First-principles data

| Compound | Case | Method | Remark | Result |
|---|---|---|---|---|
| (0001) surface of fluorinated α-Al$_2$O$_3$, 10.2 F atoms/nm² | ligand transfer F* + Hacac → acac* + HF, which hands acac to a top Al atom (originally bonded to 2 O and 2 F), 1.37 nm² cell | transition-state theory on r2SCAN+rVV10 | this method missed its lab check on barriers; the starting site has a lower form | log10 of the first-order rate constant in s⁻¹ for reaction of the adsorbed reactant at 150 °C 4.9; log10 of the first-order rate constant in s⁻¹ for reaction of the adsorbed reactant at 250 °C 6.3; log10 of the first-order rate constant in s⁻¹ for reaction of the adsorbed reactant at 350 °C 7.3 |
| adsorbate-free Si(001)-(2×1) | reaction GeH4(g) → GeH3* + H* (dissociative adsorption) at neighbouring atoms of two dimers in one row (bare Si and bare Si), 2.36 nm² cell | transition-state theory on HSE06-D3(BJ)//r2SCAN+rVV10 | r2SCAN+rVV10 missed its lab check on barriers | log₁₀ of the first-order rate constant for reaction from the adsorbed state, in s⁻¹, at 800 °C 10.8; log₁₀ of the first-order rate constant for reaction from the adsorbed state, in s⁻¹, at 1000 °C 11.0 |
| a-SiO$_2$ (1.4 free OH nm⁻²) | etch step (*O)3Si(OH) + HF(g) + H2O(g) → (*O)2SiF(OH) + *OH + H2O(g) (HF breaking the Si-O back bond, with H2O as the proton's relay), at the Si that starts bonded to O at 1.62, O at 1.63, O at 1.65 and O at 1.66 Å, whose 1.66 Å bond breaks, 1.45 nm² cell | transition-state theory on HSE06-D3(BJ)//r2SCAN+rVV10 with a ωB97M-V cluster correction | r2SCAN+rVV10 missed its lab check on barriers; a lower adsorbed state, with the proton already passed, may exist; one patch of a glass that a learned potential made; one site of one small amorphous model; the surface is metastable, as it has a lower form | base-10 logarithm of the first-order rate constant in s⁻¹ for reaction of the adsorbed reactant at 25 °C 2.4; base-10 logarithm of the first-order rate constant in s⁻¹ for reaction of the adsorbed reactant at 250 °C 6.4; base-10 logarithm of the first-order rate constant in s⁻¹ for reaction of the adsorbed reactant at 600 °C 8.5 |
| Ge(100)(2×1) with two H atoms per dimer (one on each Ge) | etch step (*Ge)GeF3 + HF(g) + H2O(g) → *GeH + GeF4(g) + H2O(g) (HF breaking the last Ge-Ge back bond, with H2O as the proton's relay; once the site has reacted with 2 HF), 1.28 nm² cell | transition-state theory on HSE06-D3(BJ)//r2SCAN+rVV10 with a ωB97M-V cluster correction | r2SCAN+rVV10 missed its lab check on barriers | base-10 logarithm of the first-order rate constant in s⁻¹ for reaction of the adsorbed reactant at 25 °C -30.5; base-10 logarithm of the first-order rate constant in s⁻¹ for reaction of the adsorbed reactant at 250 °C -12.9; base-10 logarithm of the first-order rate constant in s⁻¹ for reaction of the adsorbed reactant at 600 °C -3.5 |
| otherwise H-covered Si(110) | reaction CH3* + H* → CH4(g) (recombinative desorption) at two top atoms that surface each other across a trough (Si-CH3 and Ge-H), 1.25 nm² cell | transition-state theory on HSE06-D3(BJ)//r2SCAN+rVV10 with a ωB97M-V cluster correction | r2SCAN+rVV10 missed its lab check on barriers | log10 of the rate constant of crossing the barrier in s⁻¹ (from the start of the path, 400 °C) -9.6; log10 of the rate constant of crossing the barrier in s⁻¹ (from the start of the path, 600 °C) -4.4; log10 of the rate constant of crossing the barrier in s⁻¹ (from the start of the path, 800 °C) -1.1; log10 of the rate constant of crossing the barrier in s⁻¹ (from the start of the path, 1000 °C) 1.1 |
| OH/NH-terminated β-Si$_3$N$_4$(0001) (6.0 OH nm⁻², 6.0 NH nm⁻²) | reaction O-H* + HfCl4 → O-HfCl3* + HCl (first ligand exchange), 1.50 nm² cell | transition-state theory on HSE06-D3(BJ)//r2SCAN+rVV10 | r2SCAN+rVV10 missed its lab check on barriers; a lower path may exist; the products lie above the transition state | log₁₀ of the first-order rate constant for reaction from the adsorbed state, in s⁻¹, at 400 °C 3.4 |
| otherwise clean GaN(11-20) | reaction NH2* → NH* + H* (decomposition of an adsorbed fragment; the group's H moves to a surface N atom that is three or more bonds from its site, and its N atom bonds to a surface Ga atom that is two bonds from its site) at two bonded surface atoms (Ga-NH2 and N-H), 1.14 nm² cell | transition-state theory on rev-vdW-DF2//r2SCAN+rVV10 | r2SCAN+rVV10 missed its lab check on barriers | lg(k/s⁻¹) at 700 °C 4.8; lg(k/s⁻¹) at 900 °C 6.1; lg(k/s⁻¹) at 1100 °C 7.1 |
| Si$_{0.75}$Ge$_{0.25}$(001)-(2×1), clean surface | reaction GeH4(g) → GeH3* + H* (dissociative adsorption) at the two atoms of one dimer (bare Si and bare Si), 2.41 nm² cell | transition-state theory on HSE06-D3(BJ)//r2SCAN+rVV10 | r2SCAN+rVV10 missed its lab check on barriers; one random arrangement of the alloy | log₁₀ of the first-order rate constant for reaction from the adsorbed state, in s⁻¹, at 800 °C 10.0; log₁₀ of the first-order rate constant for reaction from the adsorbed state, in s⁻¹, at 1000 °C 10.4 |
| amorphous HfO2 with 6.7 OH per nm² | etch step *Hf + *OH + HF(g) + H2O(g) → *Hf-F + H2O(g) + H2O(g) (HF turning OH into H2O, with H2O as the proton's relay), 1.19 nm² cell | transition-state theory on rev-vdW-DF2//r2SCAN+rVV10 | not checked against measurements; one patch of a glass that a learned potential made; the barrier may be largely the molecule's release from another site; the products lie above the transition state | log10 of the first-order rate constant in s⁻¹ for reaction of the adsorbed reactant at 25 °C 7.3; log10 of the first-order rate constant in s⁻¹ for reaction of the adsorbed reactant at 250 °C 9.6; log10 of the first-order rate constant in s⁻¹ for reaction of the adsorbed reactant at 600 °C 10.8 |